Formula, Space group, Functional, Permittivity at 633 nm (ε1), Permittivity at 633 nm (ε2)
monoclinic Ga₃La₂Ge₂, C2/m, DFT-r2SCAN, 7.7, 23
tetragonal Sn₂InSe₃, I4/mmm, r²SCAN+rVV10, 10, 25